With r²SCAN+rVV10, we obtain for HfSn2SiO8 (C2, #5) (remark: doubtful: it includes the strain energy of another functional's geometry) a mixing energy relative to HfSi3O8 and HfSn3O8 in the C2 structure of 10.97 meV atom⁻¹.